First-principles data

r2SCAN predicts that one impact of a neutral 50 eV Ne atom on HfO₂(1̄11) (monoclinic, clean surface) (incident along the normal, aimed at a point 0.1 Å from the highest Hf atom, on a line that passes 1.69 Å from O at the top and 0.10 Å from Hf 0.9 Å below the top, slab at 0 K, at the moment of the greatest force on the projectile) (remark: not checked against measurements; the pseudopotentials make the closest collision's repulsion too high; one trajectory, not a mean) has a potential energy relative to the slab at rest and the projectile at infinity of 45.12 eV.

ωB97X-D3(BJ) gives the product complex of the gas-phase ligand exchange WCl6 + AlI3 → WCl5I + AlClI2 (singlet) an entropy difference ΔS vs. free reactants (298 K, 1 bar) of -153.5 J/(mol K), a r_Cl–I (extra reactant–reactant bond) of 4.78 Å, a MBO(Cl–I) for the additional bond between reactants 1 and 2 of 0.14, a r_Cl–Al (extra reactant–reactant bond) of 2.32 Å, a MBO(Cl–Al) for the additional bond between reactants 1 and 2 of 0.60 and a net charge of the first reactant fragment from Hirshfeld population analysis of 0.05 e.